We ran r²SCAN+rVV10 on the (201) surface of Bi3Ni4 (space group #63) (without spin polarization) and found that its WF is 4.2 eV. We ran GGA-PBEsol on Re2TaTi (space group #225) and found that its shear modulus of elasticity is 125 GPa and its Young modulus is 327 GPa. When BiLiS2 (space group #141) is calculated with r²SCAN (remark: without LO-TO splitting), the highest phonon wavenumber at q = 0 (without LO–TO splitting) is 223 cm^-1. We ran r²SCAN+rVV10 on Ga2CdGeAs4 (space group #17) and found that its κL along the highest-κ direction at 300 K (r2SCAN, BTE) is 10.01 W/(m K). We ran r²SCAN+rVV10 on the (100) surface of Ba2HfNbO6 (space group Fm-3m) and found that its specific surface energy is 1.4 J m⁻². We ran HSE06 on Sn3SrO4 (space group #190) and found that its computed lowest direct bandgap is 2.39 eV, its density ρ is 5.78 g cm⁻³ and its E_compound − E_competing phases is 81 meV per atom. We ran Meep, on r²SCAN with the gap of HSE06 on Nb3Sb2Te5 (space group #217) and found that its WGP ER (λ = 365 nm) is 47.0 dB and its TM transmittance of the wire-grid polarizer at 365 nm is 60 %. When beta-diindium triselenide is calculated with HSE06, the computed lowest direct bandgap is 0.88 eV and the computed band gap in the presence of spin-orbit coupling is 0.33 eV. In the lab, it shows a smallest direct gap of 1.16 eV (β, in the basal plane, 300 K, E perpendicular to c, absorption) and a band gap of 1.31 eV (β).